First-principles data

AK13 gives BiInO<sub>3</sub> in Cm a computed E<sub>g</sub>^dir of 4.265 eV.